Simulation summary

Task: estimate the PBEsol result for Y2Zn6Sn (P-3m1).
Answer: atomic volume 18.1 Å³ per atom

Task: estimate the HSE06+BSE result for SnSi3O8 (Cmmm).
Answer: real part of the complex refractive index at 589 nm with excitonic effects 1.843

Q: What does SevenNet-0 (machine-learned potential) give for Ba4Ag (Pm-3m)?
A: The isotropic aggregate VP is 2.340 km/s, the transverse elastic wave velocity in the polycrystal is 1.483 km/s and the θD from the mean sound velocity is 127.1 K.

Q: What does HSE06 give for ZrAgCu (I4mm)?
A: The softest optical mode frequency at q = 0 (negative if unstable) is 140.4 cm⁻¹.

Q: What does OFR2 give for La3CoSn (Pm-3m) (-1.6% biaxial strain in the (111) plane)?
A: The atomic volume is 28.0 Å³ per atom.

Q: What does optB86b-vdW give for MgSb2F8 (C2/m)?
A: The atomic volume is 14.1 Å³ per atom.

Task: estimate the PET-OMat-S (machine-learned potential) result for NbNi2Si2 (I4/mmm).
Answer: bulk modulus K 190 GPa

Q: What does HSE06 give for BeZn4S4Te (R3m) (-2.4% uniaxial strain along [11-20])?
A: The lattice parameter a is 3.866 angstrom, the unit cell dimension c is 47.77 angstrom, the density ρ is 4.314 g/cm³, the average nearest-neighbour interatomic distance is 2.299 angstrom, the minimum distance from Be to its nearest neighbors is 2.081 angstrom and the largest Be–ligand distance in the first coordination shell is 2.354 angstrom.

Q: What does PBEsol give for Pt3Mg2Cu (P-3m1) (remark: without LO-TO splitting)?
A: The top zone-centre optical mode is 323 cm⁻¹.

When Cu2SiS3 (wurtzite, P63mc) is measured, the density is 3.81 g/cm³ (high-temperature modification).
Task: estimate the r2SCAN result for Cu2SiS3 (Imm2).
Answer: lattice parameter a 3.634 angstrom, lattice constant b 10.92 angstrom, unit cell dimension c 5.274 angstrom, density ρ 3.990 g/cm³, average nearest-neighbour interatomic distance 2.182 angstrom and mean S–neighbor distance (4 nearest neighbors) 2.248 angstrom

Q: What does HSE06 give for MgZnSe2 (P-4m2) (1 + 1 superlattice)?
A: The calculated E_gap is 2.92 eV.

Task: estimate the AM05 result for Al2CO (I-42d).
Answer: formation energy per atom -1.15 eV per atom

Task: estimate the r²SCAN+D3(BJ) result for Na2ZnOTe (P4/mmm) (remark: doubtful: it includes the strain energy of another functional's geometry).
Answer: formation energy per atom -1.16 eV per atom

Task: estimate the PET-OMat-S (machine-learned potential) result for Nb2RuAg (P4/mmm).
Answer: Voigt–Reuss–Hill shear modulus 66.48 GPa, Young's modulus E in the Hill approximation 178.2 GPa, stiffness matrix element C11 216.0 GPa, stiffness matrix element C12 176.8 GPa, stiffness matrix element C13 153.3 GPa and stiffness matrix element C33 281.5 GPa

Q: What does M06-SX give for dipotassium disulfide (Immm)?
A: The calculated direct band gap is 2.979 eV.

Task: estimate the rVV10 result for SnGe3S4 (Pm) (on the lattice of SnGe3Se4).
Answer: softest optical mode frequency at q = 0 (negative if unstable) 26.38 cm⁻¹

Task: estimate the PBEsol result for In5AlP4As2 (P3m1).
Answer: calculated direct band gap 0.270 eV

Task: estimate the MACE-MPA-0 (machine-learned potential) result for YNi4Al (Cmmm).
Answer: bulk modulus K 136 GPa

Q: What does r2SCAN give for LaPt2Ge2 (I4/mmm) (on the lattice of LaNi2Ge2)?
A: The out-of-plane (c-axis) ρλ product is 8.949 10⁻¹⁶ Ω m².

Q: What does r2SCAN give for GaAlNP (P3m1) (-1.5% uniaxial strain along [11-20])?
A: The softest optical mode frequency at q = 0 (negative if unstable) is 72.79 cm⁻¹.

Task: estimate the r2SCAN result for Hf6Nb2VIn3 (Cmmm) (remark: doubtful).
Answer: Voigt–Reuss–Hill shear modulus 48.86 GPa, Young's modulus E in the Hill approximation 128.6 GPa, maximum atom-resolved spin moment 2.264 μB, VRH Poisson's ratio 0.316, isotropic aggregate VP 4.047 km/s and transverse elastic wave velocity in the polycrystal 2.100 km/s

Q: What does r2SCAN give for CaZrZnGa (F-43m)?
A: The bulk resistivity at room temperature is 72.4 μΩ cm.

Task: estimate the LDA result for InTlAl3Sb5 (Imm2) (remark: doubtful: it includes the strain energy of another functional's geometry).
Answer: formation energy per atom -0.05 eV per atom

Q: What does PBEsol give for InGaAl2N4 (I-42m) (-2.4% biaxial strain in the (001) plane)?
A: The softest optical mode frequency at q = 0 (negative if unstable) is 175.1 cm⁻¹.

Task: estimate the HSE06 result for Mg3Pb3Se5Te (P3m1) (on the lattice of Mg3Cd3Se5Te).
Answer: calculated direct band gap 1.670 eV

Q: What does LDA give for aluminum antimonide (P63/mmc) (-1% biaxial strain in the (0001) plane) (remark: doubtful)?
A: The strain energy per atom is 0.871 meV atom⁻¹.

Q: What does PBEsol give for LiCo2P2 (I4/mmm) (on the lattice of MgCo2P2) (remark: without LO-TO splitting)?
A: The top zone-centre optical mode is 498 cm⁻¹.

Q: What does HSE06 give for NaAgTiF6 (P312)?
A: The softest optical mode frequency at q = 0 (negative if unstable) is -27.96 cm⁻¹.

Q: What does LDA give for Zr2PS2 (C2/m)?
A: The electronic DOS in a window of about ±0.4 eV centered on the Fermi energy is 0.343 states/eV per atom.

Task: estimate the HSE06 result for MnInNO (Pmc21) (remark: not the ground state).
Answer: electronic DOS in a window of about ±0.2 eV centered on the Fermi energy 0.045 states/eV per atom, spin polarization near the Fermi level 85.60 % and maximum atom-resolved spin moment 4.258 μB

Q: What does MACE-MPA-0 (machine-learned potential) give for Mg2LaTaO6 (C2/m)?
A: The softest optical mode frequency at q = 0 (negative if unstable) is -131.7 cm⁻¹.

Q: What does LDA give for Ge2TeSe4S2 (C2) (on the lattice of Sn2TeSe4S2) (remark: doubtful: the gap is so narrow that the bands may be crossed or inverted)?
A: The calculated E_gap is 0.08 eV.